First-principles data

According to DFT-LDA, AsAuSe (P21/m, monoclinic) (at 4.5 GPa) (remark: doubtful) has a density of states within about 0.2 eV of the Fermi level of 0.355 states/eV per atom. At the HSE06 hybrid DFT level, Al4Au2Pd (R-3m, rhombohedral) shows a density of states within about 0.2 eV of the Fermi level of 0.306 states/eV per atom.